First-principles data

With DFT-HSE06, we obtain for NiAu2GeO4 (space group P2/m) a sizes of the largest moments within atomic spheres (Ni) of 1.70 μB.
With r²SCAN+rVV10, we obtain for Ba2 Se4 Si1 (space group P21/c, no. 14) a mean Bader charge (Ba) of 1.47 e, a mean Bader charge (Si) of 2.22 e and a mean Bader charge (Se) of -1.29 e.